First-principles data

When the (001) facet of Li4Ca3Si2N6 (space group C2/m) is calculated with r2SCAN, the surface energy per unit area is 1.16 J m-2.
When the (001) facet of Sr3Al2P4 (space group C2/c) is calculated with r2SCAN+rVV10, the surface energy per unit area is 0.86 J m-2.
We ran r2SCAN on the (11-20) facet of Bi3AsSe3 (space group R3m) and found that its surface energy per unit area is 0.54 J m-2.
When the (110) facet of BaSrBiInO6 (space group F-43m) is calculated with r2SCAN, the surface energy per unit area is 1.10 J m-2.
We ran r2SCAN on the (10-3) facet of Bi3SbS6 (space group P2_1/m) and found that its surface energy per unit area is 0.18 J m-2.
When the (10-11) facet of HfTa2GeC2 (space group P6_3/mmc) is calculated with r2SCAN, the surface energy per unit area is 2.11 J m-2.
When the (001) facet of Cu2AlSe3 (space group Cc) is calculated with r2SCAN, the surface energy per unit area is 0.52 J m-2.
We ran r2SCAN on the (110) surface of Co16SnSi15 (space group Fm-3m) and found that its surface energy per unit area is 0.89 J m-2.
When the (211) facet of ThBi (space group Pm-3m) is calculated with r2SCAN, the surface energy per unit area is 0.71 J m-2.
We ran r2SCAN on the (010) facet of Hf3SnO8 (space group P-1) and found that its surface energy per unit area is 1.51 J m-2.
When the (10-1) facet of NbV5C3 (space group C2/m) is calculated with r2SCAN+rVV10, the surface energy per unit area is 3.25 J m-2.
We ran r2SCAN on the (100) surface of Tl2PbZrSe4 (space group C2/c) and found that its surface energy per unit area is 0.19 J m-2.
We ran r2SCAN on the (20-1) facet of Ga7Nb8BO32 (space group Cm) and found that its surface energy per unit area is 0.68 J m-2.
When the (0001) surface of Hf9W4B (space group P63/mmc) is calculated with r2SCAN, the surface energy per unit area is 2.70 J m-2.
We ran r2SCAN on the (310) facet of Zr4CoCu (space group I422) and found that its surface energy per unit area is 1.79 J m-2.
When the (001) facet of LaBiOSe2 (space group P4/nmm) is calculated with r2SCAN+rVV10, the surface energy per unit area is 0.28 J m-2.